Simulation summary

## wurtzite gallium mononitride [No. 186], silver interstitial (Agᵢ), charge +2, spin 1/2, about Cs symmetry, nucleus: Ga with 4 N at 1.85 to 2.11 Å, 1 Ag at 2.35 Å and 3 Ga at 2.58 to 2.67 Å, part of the defect, 3.54 Å from the atom with the most spin
r2SCAN on HSE06 geometries results
remark: the isotropic part lacks core polarization; in a test radical the isotropic part was over 25% off the all-electron value
isotropic ⁶⁹Ga hyperfine coupling a: 22.1 MHz
axial ⁶⁹Ga hyperfine coupling b (A∥ = a + 2b): 0.56 MHz

## monoclinic gallium sesquioxide, hafnium–vacancy complex (Hf(Ga)–V(Ga)), charge -1, spin 1/2, on the Ga site with 4 O at a mean 1.84 Å and the Ga site with 4 O at a mean 1.84 Å, about Cs symmetry, nucleus: Ga with 4 O at 1.83 to 1.86 Å, 3.27 Å from the atom with the most spin, mean of 2 alike
r2SCAN on HSE06 geometries results
remark: this charge is never the stable one; the isotropic part lacks core polarization; in a test radical the isotropic part was over 25% off the all-electron value
isotropic ⁶⁹Ga hyperfine coupling a: -4.28 MHz
axial ⁶⁹Ga hyperfine coupling b (A∥ = a + 2b): 0.40 MHz